First-principles data

monoclinic TlBS₃ (Cc)
functional: r²SCAN
electron band mass: 0.51 m₀

monoclinic Na₂ZnSi₃O₈ (P2₁)
functional: HSE06
theoretical band-gap energy: 5.92 eV

cubic MnAgAuZn (F4̄3m)
functional: r²SCAN
mean Bader effective charge Q_B of Mn: 0.91 e
mean Bader effective charge Q_B of Ag: -0.30 e
mean Bader effective charge Q_B of Au: -1.01 e
mean Bader effective charge Q_B of Zn: 0.40 e

tetragonal Sr₂Pt₄Sn₃As (P4̄m2)
functional: r²SCAN
mean atomic volume: 22.6 Å³/atom

rhombohedral Al₂(CN₂)₃ (R3̄c)
functional: r²SCAN
rate of change of the band gap with pressure: 7.0 meV/GPa
theoretical band gap volume deformation potential: -0.66 eV
theoretical direct-gap volume deformation potential a_V: 0.00 eV
B: 95.3 GPa

triclinic Cs₄Th₂(P₂S₆)₃ (P1̄)
functional: r2SCAN+rVV10
electron band mass: 6.10 m₀

FrTl(SO4)2 (R-3)
functional: HSE06
theoretical band-gap energy: 4.29 eV

Sr5Cr3F19 (P1)
functional: r2SCAN+U
formation energy per atom: -3.73 eV atom⁻¹